Simulation summary

compound	system	functional	remark	harm. freq. [cm^-1]
a-SiO$_2$ surface at a coverage of 4.1 OH/nm²	band of the Si-O stretch of OH bonded to Si (the lower in wavenumber of 2 such; one mode per cell) at the reacting site before the step O-H* + O-Hf(NEtMe)3* → (O)2Hf(NEtMe)2* + HNEtMe (earlier: Hf(NEtMe)4 binds at O-H and loses NEtMe as HNEtMe), in-plane cell area of 1.5 nm²	rev-vdW-DF2	such values missed their lab check in r2SCAN+rVV10; one small patch, and a learned potential made the glass; less sure, as it couples to atoms that were held	884
otherwise H-passivated Si(001)-(2×1) surface	band of the bend of SiH bonded to three Si (the higher in wavenumber of 2 such; one mode per cell) at the reacting site after the step BH3(g) → BH2* + H* (at neighbouring atoms of two dimers in one row (bare Si and bare Si)), in-plane cell area of 2.4 nm²	rev-vdW-DF2	the product may have lower forms	652
hydroxylated (001)-oriented monoclinic HfO$_2$ surface with 7.6 × 10¹⁴ bridging OH/cm²	band of the O-H stretch of hydrogen-bonded OH bonded to two Hf (the 3rd highest in wavenumber of 3 such; one mode per cell) at the reacting site before the step O-H* + (O)2HfCl2* → (O)3HfCl* + HCl (earlier: HfCl4 binds at O-H and loses Cl as HCl, then the grafted group loses Cl as HCl to another O-H; one surface proton had also moved), in-plane cell area of 1.1 nm²	PBEsol	such values missed their lab check in r2SCAN+rVV10	2588